{"formula": "NdCd6", "sg": "P4/mmm", "xc": "PBEsol with Hubbard-I f levels", "calculated energy gap within Hubbard-I (either gapless or with a 4f level as a gap edge) [eV]": 0.00}